{"compound": "(2-1-13)-oriented YbGeF6 surface", "space_group": "R-3, no. 148", "method": "DFT-r2SCAN", "remark": "perhaps lowered by a distortion", "specific surface energy [J m⁻²]": 0.21}
{"compound": "Pb2HfS4 (lead hafnium sulfide)", "space_group": "Pbam, no. 55", "system": "(201)-oriented surface", "method": "r²SCAN+rVV10", "specific surface energy [J m⁻²]": 0.43}
{"compound": "(101)-oriented NaMgSCl surface", "space_group": "Pnma, no. 62", "method": "DFT-r2SCAN", "specific surface energy [J m⁻²]": 0.30}
{"compound": "Cd-Sn-Bi compound CdSnBi2", "space_group": "I-42d, no. 122", "system": "(114)-oriented surface", "method": "r²SCAN+rVV10", "specific surface energy [J m⁻²]": 0.50}